{"compound": "amorphous Al2O3 with 7.2 OH per nm²", "system": "tricarbonyl(cycloheptatriene)molybdenum adsorbed on a full inhibitor layer of ethanol (bound by EtOH + OH* → C2H5O* + H2O; 5.4 per nm²), 1.11 nm² cell", "method": "transition-state theory on r²SCAN+rVV10", "remark": "not checked against measurements; one patch of a glass that a learned potential made; the slab has a lower form; with estimated vibrations", "k_B T² d ln k_des/dT for molecular desorption at 250 °C [eV]": 0.57, "log10(A_des / s⁻¹) for molecular desorption at 250 °C": 17.9, "log10 of the rate coefficient for molecular desorption in s⁻¹ at 150 °C": 11.2, "log10 of the rate coefficient for molecular desorption in s⁻¹ at 250 °C": 12.5}